Computed values

- α-GaN, lithium–calcium defect pair (Li_Ga–Ca_Ga), charge -2, spin 1/2, about Cs symmetry, nucleus: N with 2 Ga at 1.90 Å, 1 Li at 2.07 Å and 1 Ca at 2.19 Å, with the most spin: r2SCAN on HSE06 geometries quadrupole coupling eQVzz/h of ¹⁴N 4.46 MHz, net spin on the atom (in its Voronoi cell) 0.773 electrons